Computed values

cubic CaRuO3 / GGA-PBEsol / density of states N(E) averaged over approximately EF ± 0.2 eV 0.612 states/eV per atom / spin polarization around the Fermi energy 13.69 % / maximum local spin moment 0.771 μB